1. W-Ni-Ru compound W₂NiRu (space group I4/mmm): r²SCAN mass density 15.74 g/cm³, energy relative to competing phases 78 meV atom⁻¹, energy of cohesion 6.68 eV per atom, DOS(EF) 0.43 per eV per atom
2. nickel titanium sulfide (NiTi₂S₄) (space group C2/m): r²SCAN mass density 4.12 g/cm³, energy relative to competing phases 8 meV atom⁻¹, energy of cohesion 5.03 eV per atom, DOS(EF) 0.32 per eV per atom
3. Sr₂CBi (space group I-42d): r2SCAN+rVV10 mass density 5.58 g/cm³, energy relative to competing phases 73 meV atom⁻¹, energy of cohesion 4.24 eV per atom
4. tetradymite-type Bi₂TeSe₂: r2SCAN+D4 mass density 7.48 g/cm³, energy relative to competing phases 41 meV atom⁻¹; vs expt.: density 7.94 g/cm³ (skippenite, calculated from X-ray cell)
5. TlSi₂O₄ (space group R-3m): r²SCAN mass density 3.94 g/cm³, energy of cohesion 5.73 eV per atom, DOS(EF) 0.126 per eV per atom
6. Ca4Bi2O (space group I4/mmm): r2SCAN+rVV10 mass density 5.40 g/cm³, energy relative to competing phases -65 meV atom⁻¹, energy of cohesion 4.16 eV per atom
7. hafnium bismuth nitride (Hf₂Bi₂N) (space group P-3m1): r²SCAN mass density 11.95 g/cm³, energy relative to competing phases 50 meV atom⁻¹, energy of cohesion 5.24 eV per atom, DOS(EF) 0.40 per eV per atom
8. Hf₃B₃Sb₂ (space group P-3m1): r²SCAN mass density 10.51 g/cm³, energy relative to competing phases 148 meV atom⁻¹, energy of cohesion 6.04 eV per atom, DOS(EF) 0.31 per eV per atom